Simulation summary

Q: What does harmonic transition-state theory on rev-vdW-DF2 give for the reaction AlH(Cp)* → Al(Cp)* + H* on Al/Co-terminated CoAl(110) (remark: this method missed its lab check on barriers; an adsorbate's ring lies on the surface, and has nearly left its metal)?
A: The base-10 logarithm of the forward reaction rate constant in s⁻¹ at 200 °C is 12.9, the base-10 logarithm of the forward reaction rate constant in s⁻¹ at 300 °C is 12.9 and the base-10 logarithm of the forward reaction rate constant in s⁻¹ at 400 °C is 12.9.

Q: What does r2SCAN give for substitutional Si_(1−x)Mg_x (Fd-3m, x = 3.12%, [Mg] = 1.5×10²¹ cm⁻³) (periodic dopant array, charge state q = 0, cell fixed to the undoped r2SCAN lattice, local symmetry -43m) (remark: not checked against measurements)?
A: The average first-shell distance around magnesium is 2.550 Å, the Mg offset from the regular lattice position is 0.00 Å and the mean radius R1 of the replaced atom's first coordination shell in the dopant-free host is 2.357 Å.

Q: What does ωB97M-V//r²SCAN+rVV10 give for CF2 adsorbed on fluorinated MgO(111), with 13.1 bridging F per nm² (coverage 1.09 per nm², intact) (remark: not checked against measurements)?
A: The adsorbate binding energy Eb (more negative = stronger binding) is -0.14 eV.

Q: What does r2SCAN give for Mg/W co-substituted Pca2₁ HfO2 (Mg on 6.25% of cation sites, W on 6.25% of cation sites) (unstressed, one Hf28Mg2W2O64 special quasi-random structure, single-domain, long axis labelled 1, positive 3 along the polarization relative to the fluorite parent phase) (remark: not checked against measurements)?
A: The elastic stiffness C44 is 89 GPa, the elastic stiffness C55 is 80 GPa and the elastic stiffness C66 is 120 GPa.

Task: estimate the r²SCAN-D4//ωB97X-D3(BJ) result for the gas-phase ligand exchange SiBr4 + In(CH3)3 → SiBr3CH3 + In(CH3)2Br (remark: not checked against measurements).
Answer: H(products) − H(reactants) at 298 K -121.5 kJ/mol

Task: estimate the RPBE result for a cobalt adatom on iron (100).
Answer: shortest interatomic distance to Fe at the equilibrium adsorption site (lowest in energy) 2.37 Å, had at the global-minimum site (zero at the clean surface's outermost atom) 1.34 Å, Bader charge in the most favourable adsorption site -0.28 e and magnitude of the adatom's Hirshfeld magnetic moment (spin only) at the lowest-energy site 2.09 μB

Q: What does PBEsol ΔSCF on HSE06 geometries give for an N atom (bonded to 1 Al at 1.88 Å and 3 Ga at 1.92 to 1.95 Å; 3.4 Å from the defect's centre; 3.9 Å into the Al0.25Ga0.75N from the interface at the metal face (0001) of Al0.25Ga0.75N) at a Ga dangling bond (backed by three N) with Si in place of the Ga (charge 0; 0.5 Å into the Al0.25Ga0.75N from the interface at the metal face (0001) of Al0.25Ga0.75N) in a stack of SiO2 on the polar planes of Al0.25Ga0.75N (remark: atoms' shifts narrowly missed their lab check; one small model of the interface)?
A: The N 1s chemical shift relative to the same atom in the absence of the defect is -0.03 eV, the N 1s binding-energy shift excluding final-state screening, vs. the same atom with no defect is -0.06 eV and the final-state contribution to the N 1s core-level shift relative to the same atom without the defect is 0.03 eV.

Q: What does r²SCAN ΔSCF on r²SCAN+rVV10 geometries give for a surface Ta atom (bonded to 4 N, and to O of the adsorbate; 0.1 Å below the adsorbate-free surface's top heavy atom) beside adsorbed atomic O on distorted form of the adsorbate-free c-TaN(100) surface (at a coverage of 0.65/nm²) (remark: its lab check passed, but had no case like this; the thin slab distorts; the surface is metastable, as it has a lower form; a lower magnetic state wasn't used; the slab is probably too thin, so it may be 0.4 eV off; a bond of the surface opens)?
A: The Ta 4f7/2 CLS relative to the substrate component is 0.17 eV, the Ta 4f7/2 core-level shift excluding final-state screening, relative to the same line of the substrate is -0.18 eV and the Ta 4f7/2 final-state shift vs. the substrate line is 0.35 eV.

Task: estimate the harmonic transition-state theory on optB88-vdW//rev-vdW-DF2 result for the reaction Ru(CH2CHCH2)2(cod)* → Ru(CH2CHCH2)(CH2CCH2)(cod)* + H* on Ru(0001) precovered with 7.5 NH per nm² (1.59 nm² cell, cod: 1,5-cyclooctadiene) (remark: the same calculation in rev-vdW-DF2 missed its lab check on clean surfaces' barriers; the layer has a lower arrangement that the search missed; may be too fast, as any rise to the separated fragments isn't counted).
Answer: base-10 logarithm of the forward reaction rate constant in s⁻¹ at 200 °C 4.9, base-10 logarithm of the forward reaction rate constant in s⁻¹ at 300 °C 6.3 and base-10 logarithm of the forward reaction rate constant in s⁻¹ at 400 °C 7.3

Q: What does TASK give for a gallium vacancy near the interface of Al2SiO5 with the (0001) surface of GaN (0.8 Å into the GaN from interface 1 (Ga-face (0001) GaN against Al2SiO5), site bonded to 3 N + 1 O) (remark: one site in one model; a metastable level in HSE06; a broken-symmetry spin state; the same calculation in HSE06 missed its lab check)?
A: The trap energy ET − EV for the +1/0 transition, with respect to the GaN valence band is 0.40 eV and the trap energy ET − EV for the 0/-1 transition, with respect to the GaN valence band is 0.70 eV.

Task: estimate the DD-PBE0 on HSE06 geometries result for a substitutional Si impurity at the Ga site adjacent to a Ga vacancy defect (Si_{Ga}–Vac_{Ga}) in zinc-blende gallium monophosphide (charge +1, spin 3/2, about Cs symmetry, nucleus: Si with 4 P at 2.26 to 2.29 Å, part of the defect, 5.97 Å from the atom with the most spin) (remark: the ground state is unsure).
Answer: spin density integrated over the atom's Voronoi cell 0.018 electrons

Task: estimate the rev-vdW-DF2 result for the decomposition of adsorbed Al(CH3CH(CH2)CH3)3Cl to adsorbed Al(CH3CH(CH2)CH3)3 and adsorbed Cl on RuAl(110) terminated by both Al and Ru (remark: the barrier may be too low, as DFT didn't follow the whole path).
Answer: aluminum-chlorine distance in the activated complex (bond being broken) 2.91 Å, magnitude of the TS imaginary frequency with the slab atoms held fixed 100 cm^-1, net atomic Bader charges summed over the adsorbate in the transition state -0.58 e and ΔE_ZPE‡ for the forward reaction -0.02 eV